VWTa2P4 in P3m1, No. 156 was studied in PBE (remark: doubtful: it includes the strain energy of another functional's geometry), where its energy of formation equals -0.8 eV/atom.